Computed values

PET-OMat-S (machine-learned potential) gives a neutral vacancy on the Si sublattice (6-fold site) in Nb10Si7 (P-31m, #162) (34-atom supercell, Nb-rich conditions) a formation energy of -0.42 eV.
rev-vdW-DF2 predicts that Bi substituting for Hf (5-fold site) in Hf3S4Te2 (C2/m) (1 in 9) has a substitution energy of 3.96 eV.
HSE06 predicts that a neutral vacancy on the Ge sublattice (site 3 of 3) in Sn3Ge5 (Pmm2, #25) (supercell of 32 atoms) has a density of states within about 0.4 eV of the Fermi level of 0.170 states/eV per atom.
LDA gives a Ge-for-Al substitution in TaAl (I41/amd, #141) (substitution level 1/18) (remark: doubtful: it includes the strain energy of another functional's geometry) a substitution energy of 0.04 eV.
PBEsol gives Hg3Cd3Se2Te4 (Pmm2, #25) a calculated band gap of 0.00 eV.
SOGGA gives the (110) Hf4C3N surface (P4/mmm, #123) (6.9-Å-thick slab) a calculated band gap of 0.00 eV.
r2SCAN gives an Ag-for-Ni substitution in Y12Ni6Sn (Im-3, #204) (substitution level 1/12) a lattice constant a of 9.770 Å, a mean distance from the doped site to its 7 nearest neighbours of 2.888 Å and a change in volume per atom of 1.243 %.
DD-RSH-CAM gives a neutral vacancy on the Hg sublattice (next to 2 S and 2 Te) in MgHg2STe2 (Cm, #8) (supercell of 36 atoms) a calculated widest gap near the Fermi level of 1.324 eV and a calculated gap between filled and empty levels of 1.324 eV.
HSE06 gives the (001) TlO4Br surface (Pnma, #62) (7.6-Å-thick slab) an electron affinity of 3.56 eV.
PBEsol predicts that WRu (Pmma) has a density of states within about 0.4 eV of the Fermi level of 1.060 states/eV per atom.
PBEsol predicts that a neutral vacancy on the O sublattice (site 3 of 4) in kaliochalcite (KH3Cu2S2O10) (supercell of 36 atoms) has a net spin moment of the cell of 4 μB and a largest spin moment on one atom of 0.631 μB.
N12 predicts that Sc substituting for Cu in chalcopyrite CuGaS2 (I-42d) (1 in 10) (remark: doubtful: the moment doesn't fit the electron count, so bands are partly filled on this k-mesh) has a net spin moment of the cell of 1.257 μB and a largest spin moment on one atom of 0.586 μB.
HSE06 gives Sc2Ir3Ga (P-3m1, #164) (remark: doubtful: it includes the strain energy of another functional's geometry) a formation energy of -1.08 eV per atom.
PBEsol predicts that a thin film exposing the (11-20) face of Ag5Al (slab thickness ca. 9 Å, Miller indices {110} in the underlying cubic lattice, Pd substitution at the outermost Ag positions) (remark: doubtful: a label or description may not fit the structure that was computed) has a distance from a replaced site to the nearest atom of the rest of the film of 2.410 Å.
evGW0@r2SCAN gives a sheet of C2N2H5Cl (Cmc21) (1 layer) (remark: doubtful) a calculated smallest direct gap of 10.35 eV.
MACE-MPA-0 (machine-learned potential) gives Mg4YPt5 (P4/mmm) (remark: without LO-TO splitting) a highest zone-center phonon frequency of 318 cm⁻¹.
HSE06 predicts that a Se-for-Sb substitution (site 1 of 3) in In5GaP3Sb3 (P3m1, #156) (substitution level 1/9) has a calculated gap between filled and empty levels of 0.000 eV.
HSE06 gives the (100) surface of AgBiSF2 (Cmcm) (5.7 Å film) a mean distance to the nearest neighbour of 2.214 Å, a distance between the film's outermost nuclei of 5.359 Å and a shortest distance between two atoms of 2.030 Å.
HSE06 predicts that Ge substituting for C (next to 6 Ti) in Ta2Ti3C5 (R-3m) (1 in 20) has a substitution energy of 3.68 eV.
r2SCAN predicts that Mg4HfZr3Cu3AgIn4 (R3m, #160) (remark: doubtful) has a density of states within about 0.4 eV of the Fermi level of 0.462 states/eV per atom.
r2SCAN predicts that Hf3AlC2 MAX phase (P63/mmc, #194) has a density of states within about 0.4 eV of the Fermi level of 0.229 states/eV per atom.
LDA gives Fe2PdNi6 (C2/m, #12) (remark: doubtful: it includes the strain energy of another functional's geometry) a formation energy of -0.01 eV per atom.
HSE03 predicts that the (100) V8Cr surface (I4/mmm, #139) (17.7-Å-thick slab) has a calculated band gap of 0.00 eV.
HSE06 predicts that La2ZnCrO6 (R-3) has a calculated gap between filled and empty levels of 2.496 eV and a largest spin moment on one atom of 1.968 μB.